Computed values

Within RPBE//r²SCAN+rVV10, the reaction O-H* + (O)2WF4* → (O)3WF3* + HF (later ligand exchange; following O-H* + WF6 → O-WF5* + HF and then O-H* + O-WF5* → (O)2WF4* + HF; the grafted W is bonded to two O of the surface) on amorphous SiO2 with 4.1 OH per nm² (1.45 nm² cell) (remark: not checked against measurements; includes a rearrangement after desorption; may be largely strain; one patch of a glass that a learned potential made) is found to have an energy cost of desorbing the gaseous product from the surface of -1.34 eV.

Within PBE0-D3(BJ)/SMD//B3LYP-D4, the Si-O bond-breaking step in wet etching of low-k SiCOH (modeled by the Si(CH3)3-OSiH3 cluster) by HCl in water (3 extra explicit H2O, [preassociated etchant] = 1 M, direct route, no adduct) (remark: this method missed its lab check; the change with temperature is unreliable) is found to have a log10 of the pseudo-first-order Eyring rate constant per bond in s⁻¹ at 80 °C and 1 mol/L preassociated etchant of -2.5.

The reaction SiH3Cl → SiH3* + Cl* on clean Si(100)-p(2×2) with buckled dimers (cell footprint 1.18 nm², gas pressure set to 10 Pa) was studied in transition-state theory on r²SCAN+rVV10 (remark: this method missed its lab check on sticking probabilities; a lower path may exist; with estimated vibrations), where its common logarithm of the net per-site reaction rate in s⁻¹ at 150 °C, competition from other reactions ignored equals 3.6, its common logarithm of the net per-site reaction rate in s⁻¹ at 250 °C, competition from other reactions ignored equals 3.1, its common logarithm of the net per-site reaction rate in s⁻¹ at 350 °C, competition from other reactions ignored equals 2.7 and its common logarithm of the net per-site reaction rate in s⁻¹ at 450 °C, competition from other reactions ignored equals 2.5.

Within PBEsol on r²SCAN+rVV10 geometries, substitutional lanthanum at the Zr site in the 180° polarization domain wall lying on (100) in Pca2_1 ZrO2 (defect at (0, 0, 0) of the nonpolar prototype cell, charge state -1, one per 51 Å² of a wall that preserves the tetragonal pattern and polar-layer registry) (remark: not checked against measurements; uncorrected for its images' field, which can attract the wall) is found to have an unsigned energy difference of the defect between the two domains of 0.007 eV.

the gas-phase reaction PMe2F → PMe2 + F was studied in a collision-limit estimate on ωB97M(2)//PBE0-D3(BJ) (remark: not checked against measurements), where its log10 of the upper-bound first-order rate constant (s⁻¹) in the high-pressure limit at 200 °C equals -38.0, its log10 of the upper-bound first-order rate constant (s⁻¹) in the high-pressure limit at 300 °C equals -28.4 and its log10 of the upper-bound first-order rate constant (s⁻¹) in the high-pressure limit at 400 °C equals -21.6.

Within HSE06 hybrid DFT, a Ti atom occupying a Hf lattice site (Ti_Hf) in ferroelectric orthorhombic hafnium oxide (minimum-energy configuration at every charge state) (remark: not checked against measurements) is found to have a relaxation volume in charge state 0 of -3.7 Å^3, a dE_f/dε for biaxial strain in the (001) plane, tension positive, q = 0 of 69 meV/% and a formation energy change per unit tensile strain under [100] uniaxial stress, defect charge 0 of 3 meV/%.

Na on Sr's site in cubic SrTiO3 in Pm-3m was studied in HSE06 hybrid DFT (remark: not checked against measurements), where its highest stable charge q equals 1 e and its lowest stable charge state q equals -1 e.

Within PBEsol on r²SCAN+rVV10 geometries, rutile TiO2 with 1 Mg for Ti and 2 F for O in 16 formula units (lowest arrangement found, stress-free, space group C2/m, the ideal rutile cell's axes a ≤ b) (remark: not checked against measurements) is found to have a mean Born effective charge Z*aa of O of -2.92 e, an average Born dynamical charge of O along b of -2.92 e, a mean cc component of the Born effective charge tensor of O of -3.66 e, a mean Born effective charge Z*aa of F of -1.69 e, an average Born dynamical charge of F along b of -1.69 e and a mean cc component of the Born effective charge tensor of F of -1.56 e.

The reaction [C6H6N]* + HfCl4 → Cl* + [C6H6N]HfCl3 at a full inhibitor layer of aniline (bound by aniline + OH* → C6H6N* + H2O; 3.9 per nm²), less one molecule per cell, on amorphous Ta2O5 with 4.7 OH/nm² (1.27 nm² of surface per supercell) was studied in rev-vdW-DF2//r²SCAN+rVV10 (remark: not checked against measurements; one patch of a glass that a learned potential made; the slab has a lower form), where its E(separated products) − E(separated reactants) equals 0.67 eV.

Within ωB97X-D3(BJ), gaseous SiH2(iBu)⁺ (singlet, cation of: dihydrido(isobutyl)silicon) is found to have a Si–H distance (center to ligand) of 1.470 Å, a Si–C distance (center to ligand) of 1.804 Å, a bond angle ∠(C–Si–H) of 120 degrees and a bond angle ∠(H–Si–H) of 119 degrees.

An O atom (bonded to 2 In and 1 Ga; 3.77 Å from the defect) at an O vacancy (charge +2; the missing O was bonded to 2 In and 1 Ga; nearest metals In at 2.2 Å, Ga at 2.9 Å, Zn at 3.2 Å, In at 3.4 Å and Ga at 3.8 Å) in amorphous phase of In-Ga-Zn-O with 2:1:1 cation stoichiometry was studied in r2SCAN meta-GGA (remark: such values missed their lab check; a learned potential made the glass), where its NQCC C_Q for ¹⁷O equals 5.51 MHz and its quadrupolar asymmetry equals 0.77.

SrNiGe2 in Cmcm (r2SCAN-relaxed structure, c < a < b) was studied in r²SCAN + spin-orbit coupling, where its ρλ along the a axis at constant λ equals 13.6 ×10⁻¹⁶ Ω m², its product of bulk resistivity and electron mean free path for current along b, with constant mean free path equals 24.1 ×10⁻¹⁶ Ω m², its resistivity–mean free path product for transport along c, constant-λ approximation equals 9.86 ×10⁻¹⁶ Ω m² and its resistivity-mean free path product ρλ in the constant-λ approximation (from the orientationally averaged conductivity) equals 13.8 ×10⁻¹⁶ Ω m².